Formula, Case, Theory, Remark, Result
bare anatase TiO2(101), "etch step *TiF2 + HF(g) → *TiF2-F + H (on 1 O) (HF splitting its H-F bond; once the site has reacted with 2 HF), 1.16 nm² cell", HSE06-D3(BJ)//r2SCAN+rVV10, not checked against measurements; a lower path may exist, barrier height measured from the adsorbed state 0.53 eV; transition state energy with respect to the separated reactants -0.08 eV; activation energy of the reverse reaction 0.19 eV
wurtzite AlN with Zn on 12.5% of the cation sites and W on 4.17% of the cation sites, "stress-free, one quasi-random Al40Zn6W2N48 cell", HSE06, the same calculation in r2SCAN+rVV10 missed its lab check, thickness coupling coefficient kt² 7.1 %
CH3CCHC(CH3)O* → CH3CCHCCH3* + O* on Al/Sc-terminated Al3Sc(111), -, optB88-vdW//rev-vdW-DF2, not checked against measurements, "surface reaction energy ΔE, each adsorbate in its own cell -1.76 eV"
a-InGaZnO4 cooled at a rate of 270 × 10¹² K/s, "In atom (neighbours O at 2.09, 2.16, 2.21, 2.24 and 2.25 Å; H at 1.97 Å; nearest metal In at 3.19 Å; 1.97 Å from the defect) at an O vacancy holding one H (charge 0; as H on metal; the missing O was bonded to 2 In and 1 Ga; nearest metals In at 2.0 Å, Zn at 2.2 Å, Zn at 2.6 Å, Zn at 2.7 Å and Ga at 2.9 Å)", r2SCAN, not checked against measurements; a learned potential made the glass; it may ionize in a larger cell; this method's Ga and In couplings were 30 to 70% too small in two measured radicals; the isotropic part lacks core polarization, Fermi contact term for ¹¹⁵In 46.3 MHz; principal hyperfine parameter A_ii of ¹¹⁵In (smallest in magnitude) 40.8 MHz; principal ¹¹⁵In hyperfine coupling constant of intermediate magnitude 41.9 MHz; A_max(¹¹⁵In) (hyperfine principal value of largest magnitude) 56.3 MHz
zinc blende SiGe, "complex formed by a vacant silicon site and an interstitial hydrogen atom, an ordered alloy, charge 0, spin 1/2, about Cs symmetry, nucleus: H with 1 Ge at 1.54 Å, part of the defect, 2.82 Å from the atom with the most spin", HSE06, -, smallest-magnitude principal value of the ¹H hyperfine tensor -2.63 MHz; median-magnitude eigenvalue of A(¹H) -3.57 MHz; ¹H A-tensor principal component of greatest magnitude 6.48 MHz
aqueous [CrF5(OH)] complex, "octahedral, spin multiplicity 1", ωB97M-V/SMD//B3LYP-D4 with no outer waters, -, lowest Cr–F Wiberg bond index 0.74; maximum Cr–F Wiberg bond index 0.81; Cr–hydroxido Wiberg BO 1.39
reaction MoBr4* + B* → MoBr3* + BBr* on the Mo(110) surface, -, RPBE//rev-vdW-DF2, "only an estimate, as no saddle converged; a reactant or product has no intact minimum; further bonds break past the saddle", activation energy relative to the separately adsorbed reactants 0.88 eV
interface-adjacent H interstitial in the Al2O3/GaN(0001) heterostructure, "in a-Al2O3, 2.0 Å from interface 2 with the N face (000-1) of GaN, relaxed with 1 O bond(s) at charge +1 and 2 Al bond(s) at charge -1", r2SCAN, one site in one model; a metastable level in HSE06; its depth differs with its charge; the same calculation in HSE06 missed its lab check, (0/-1) charge transition level above the VBM of GaN 0.50 eV
amorphous In-Ga oxide (In:Ga = 1:5), "O atom (bonded to 1 In and 3 Ga at 1.86 to 2.54 Å), defect-free, quenched sample 2", r2SCAN with semicore states, such values missed their lab check; a learned potential made the glass, NQCC C_Q for ¹⁷O -2.22 MHz
acetylacetonate transfer from adsorbed Zn(acac) to the Ir(111) surface to leave a bare Zn adatom, acac: acetylacetonate, harmonic transition-state theory on rev-vdW-DF2, this method missed its lab check on barriers, "log10 of the forward rate constant in s⁻¹ at 200 °C 6.8; log10 of the forward rate constant in s⁻¹ at 300 °C 8.0; log10 of the forward rate constant in s⁻¹ at 400 °C 8.9; log₁₀(k_−1/s⁻¹), reverse step, per site with θ = 1 for each reacting adsorbate, T = 300 °C 9.9"
single gas-phase pair of neutral La and Tl atoms, "lowest electronic state found, head-on collision, vs. center-of-mass energy", scalar-relativistic MP2, not checked against measurements, minimum approach distance at an energy of 300 eV 1.049 Å; minimum approach distance at an energy of 3000 eV 0.580 Å
baddeleyite-type HfO2, "complex formed by substitutional carbon on the oxygen site and an interstitial hydrogen atom, O site type: 3 × Hf at mean 2.08 Å, spin polarization 0 μB at q = +1 and 1 μB at q = 0", r2SCAN, it has rearranged away from the named sites; a lower electronic state was found; one charge is never the lowest (negative U); one vibration describes it poorly; such values missed their lab check, "Huang–Rhys S of the final charge state +1 after a vertical transition at the geometry of charge state 0 28; ħω_eff, charge state q = +1, along the +1/0 configuration coordinate 68 meV; ħω_eff, charge state q = 0, along the +1/0 configuration coordinate 48 meV"